Calculated properties

Pt8Pd3Au in C2/m / optB88-vdW (remark: doubtful: it includes the strain energy of another functional's geometry) / mixing energy relative to Pt₂Pd and Pt₂Au in the I4/mmm structure: -0.463 meV atom⁻¹
monoclinic Pt₈PdAu₃ in C2/m / optB88-vdW (remark: doubtful: it includes the strain energy of another functional's geometry) / mixing energy relative to Pt₂Pd and Pt₂Au in the I4/mmm structure: -1.848 meV atom⁻¹